At the PBEsol (partly with r²SCAN force constants) + T-matrix and Boltzmann transport level, the C vacancy in 3C-carborundum (#216) (charge state +2, free-carrier scattering neglected, defect concentration 1 × 10²⁰ cm⁻³) (remark: the same calculation in r2SCAN missed its lab check on dopants that give free carriers; the defect's scattering is probably a little low; may not be converged in the phonon mesh; from a small supercell, whose images affect the defect strongly; a lower structure may have been missed; this charge state may not be the stable one) shows a reduction of the lattice thermal conductivity at 300 K of 57 % and an added thermal resistivity at 300 K of 2.7 m K/kW.